First-principles data

Y-substituted In2O3 (Ia-3, 6.25% of the In sublattice, dopant concentration 1.9×10²¹ cm⁻³), periodic array of neutral dopants, site beside 6 O, at the undoped r2SCAN lattice, site symmetry 2, no spin-orbit coupling by TASK on r²SCAN geometries (remark: not checked against measurements; another form is close in energy, and other methods may prefer it) → free carriers per dopant in the host bands 0.00
cubic SiC (3C, F-43m) doped with 7.6×10²⁰ cm⁻³ Ge (1.56% of the Si sites), periodic array of neutral dopants, at the undoped r2SCAN lattice, no spin-orbit coupling by TASK on r²SCAN geometries (remark: not checked against measurements) → free carriers per dopant in the host bands 0.00
SnO2 (tetragonal, P42/mnm) with 4.17% Si occupancy of the Sn site (1.1×10²¹ cm⁻³), periodic array of neutral dopants, at the undoped r2SCAN lattice, no spin-orbit coupling by TASK on r²SCAN geometries (remark: not checked against measurements) → free carriers per dopant in the host bands 0.00
InGaZnO4 (R3m) with Lu on 11.1% of the In sites (1.4×10²¹ cm⁻³), crystal with Ga and Zn in separate layers, periodic array of neutral dopants, at the undoped r2SCAN lattice, no spin-orbit coupling by LAK on r²SCAN geometries (remark: not checked against measurements) → free carriers per dopant in the host bands 0.00
Si3Ge (P-4m2) with C on 2.08% of the Ge sites (2.5×10²⁰ cm⁻³), ordered alloy, periodic array of neutral dopants, at the undoped r2SCAN lattice, no spin-orbit coupling by TASK on r²SCAN geometries (remark: not checked against measurements) → free carriers per dopant in the host bands 0.00
diamond-structure Si (Fd-3m) in which Ge replaces 0.781% of the atoms (N_Ge = 3.9×10²⁰ cm⁻³), periodic array of neutral dopants, at the undoped r2SCAN lattice, no spin-orbit coupling by TASK on r²SCAN geometries (remark: not checked against measurements) → free carriers per dopant in the host bands 0.00
carbon-doped Si3Ge (P-4m2) containing 3.8×10²⁰ cm⁻³ of substitutional C_Ge (3.12% of that sublattice), ordered alloy, periodic array of neutral dopants, at the undoped r2SCAN lattice, no spin-orbit coupling by LAK on r²SCAN geometries (remark: not checked against measurements) → free carriers per dopant in the host bands 0.00
In2O3 (Ia-3) with Al on 3.12% of the In sites (9.5×10²⁰ cm⁻³), periodic array of neutral dopants, site beside 6 O, at the undoped r2SCAN lattice, site symmetry -3, no spin-orbit coupling by TASK on r²SCAN geometries (remark: not checked against measurements; another form is close in energy, and other methods may prefer it) → free carriers per dopant in the host bands 0.00
InGaZnO4 (space group R3m) doped with 1.4×10²¹ cm⁻³ Tl on 11.1% of the In sites, crystal with Ga and Zn in separate layers, periodic array of neutral dopants, at the undoped r2SCAN lattice, no spin-orbit coupling by LAK on r²SCAN geometries (remark: not checked against measurements) → free carriers per dopant in the host bands 0.00
SiGe (F-43m) with a substitutional carbon concentration of 1.5×10²¹ cm⁻³ (6.25% of the silicon sublattice), ordered alloy, periodic array of neutral dopants, at the undoped r2SCAN lattice, no spin-orbit coupling by LAK on r²SCAN geometries (remark: not checked against measurements) → free carriers per dopant in the host bands 0.00
bulk ZnO (P63mc) in which cadmium occupies 2.78% of the zinc positions (impurity density 1.2×10²¹ cm⁻³), periodic array of neutral dopants, at the undoped r2SCAN lattice, no spin-orbit coupling by HSE06 on r²SCAN geometries (remark: not checked against measurements) → free carriers per dopant in the host bands 0.00, theoretical intrinsic band gap of the host material 2.514 eV, energy separation of filled and empty bands in the doped crystal at the calculated k-points 2.456 eV
4H-SiC (P63mc) with Sn on 1.56% of the C sites (7.6×10²⁰ cm⁻³), periodic array of neutral dopants, site beside 4 Si (hexagonal), at the undoped r2SCAN lattice, site symmetry 3m, no spin-orbit coupling by LAK on r²SCAN geometries (remark: not checked against measurements; another form is close in energy, and other methods may prefer it) → free carriers per dopant in the host bands 0.00
InGaZnO4 (space group R3m) doped with 1.4×10²¹ cm⁻³ Mg on 11.1% of the Zn sites, crystal with Ga and Zn in separate layers, periodic array of neutral dopants, at the undoped r2SCAN lattice, no spin-orbit coupling by HSE06 on r²SCAN geometries (remark: not checked against measurements) → free carriers per dopant in the host bands 0.00, theoretical intrinsic band gap of the host material 2.995 eV, energy separation of filled and empty bands in the doped crystal at the calculated k-points 3.085 eV